Computed values

| crystal | space group | system | method | remark | formation energy [eV per atom] |
|---|---|---|---|---|---|
| Bi2CaCdN2Sr4 | P4/mmm, No. 123 | 2/2 superlattice | SCAN | doubtful: it includes the strain energy of another functional's geometry | -0.90 |